DFT results

With r2SCAN, on the structure from HSEsol, we obtain for CdAlSiAs3 (P21) a high-frequency dielectric constant calculated with r2SCAN of 9.88.